Computed values

[r2SCAN] Sc4TiN5 in I4/mmm: atomic volume = 10.9 Å3/atom
[Slack's formula on r2SCAN+U's elastic constants] Cu2Nb2O7 in P-1: κL (Slack, 300 K) = 2.2 W/m-K
[r2SCAN] YPtAl in Pnma: degree of current spin polarization (negative when minority-spin dominated) = 0.00 %, smallest principal plasma frequency = 2.88 eV, intraband plasma frequency maximised over crystal directions = 3.86 eV, product of bulk resistivity and electron mean free path = 19.4 10⁻¹⁶ Ω m², ρ × λ (best axis) = 16.8 10⁻¹⁶ Ω m², resistivity–mean free path product along the least favorable axis = 25.5 10⁻¹⁶ Ω m²
[LDA] V4AlSn in Cmmm: shear modulus = 99 GPa, Young's modulus E = 250 GPa
[r2SCAN] Sm3MnAlS7 in P63, (11-21) surface (remark: may be polar): specific surface energy = 0.76 J/m^2
[AMSET without the carriers' screening of phonons (r2SCAN's bands fitted to HSE06's, with spin-orbit coupling)] Si2BP in I-42d: μh (AMSET, 600 K) = 241 cm²/(V s), maximum p-type power factor at 600 K from AMSET = 62.5 μW/(cm K²), Seebeck coefficient calculated with AMSET at 600 K and a hole concentration of 10¹⁹ cm⁻³ = 399 uV/K, peak p-type ZT at 600 K with an assumed lattice thermal conductivity = 1.51, hole mobility μh at 600 K along the second-highest-mobility axis (AMSET) = 252 cm²/(V s), 1/τ_POP (holes, pure crystal, 600 K) = 13.3 per ps
[HSE06] TlFeF6 in R-3: max. atomic moment = 4.13 μ_B, μ0M = 0.00 T, FM stabilisation energy against the most favourable competing order = -10 meV per magnetic atom
[HSE06] Mg2V2O7 in C2/c: optical dielectric constant = 3.14, frequency of the lowest-lying optic mode at the zone centre = 78 cm⁻¹, wavenumber of the highest vibrational mode at the Brillouin zone center with TO–LO splitting = 1059 cm⁻¹
[r2SCAN] Ag2CdGeTe4 in I-42m, temperature: 300: Γ_4ph/Γ_total of heat-carrying phonons at 300 K (r2SCAN, BTE) = 28.2 %, phonon mean free path at which the normalized cumulative κL reaches 0.5 (BTE with r2SCAN, T = 300 K) = 35.1 nm
[perturbation theory (r2SCAN)] MgP2 in I4122: high-frequency dielectric constant ε∞ used in the AMSET calculation = 7.7
[r2SCAN+rVV10] Dy2Se2S in Pnma, (101) surface: specific surface energy = 0.48 J/m^2
[a photodiode's simulation (drift-diffusion, with HSE06's gap and carriers and r2SCAN+rVV10's spectrum)] ScSbSe3 in R3m: photodiode 3 dB bandwidth = 8.93 GHz, η × f_3dB = 8.36 GHz, J_sat = 5651.1 A/cm²
[r2SCAN] NaCaTiTaO6 in Pc: formation enthalpy = -3.17 eV per atom
[r2SCAN+U] CaCu2O4 in I41/a, temperature: 300, carriers: holes, doping: 19: p-type power factor anisotropy at 300 K (AMSET, best-axis peak over worst-axis value at the same doping) = 1.7, peak p-type ZT at 300 K with an assumed lattice thermal conductivity = 0.22, deformation potential constant for holes = 0.9 eV, high-frequency dielectric constant ε∞ used in the AMSET calculation = 7.9, AMSET input static dielectric constant ε0 = 11.4
[r2SCAN] Ag4HgI6 in Cc: formation enthalpy = -0.32 eV per atom
[r2SCAN] Dy2CO in C2/c, (24-1) surface: specific surface energy = 1.09 J/m^2